{"compound": "LiCuCl2", "space_group": "R-3m, rhombohedral", "system": "at 3 GPa", "method": "DFT-HSE06", "calculated band-gap energy [eV]": 4.20}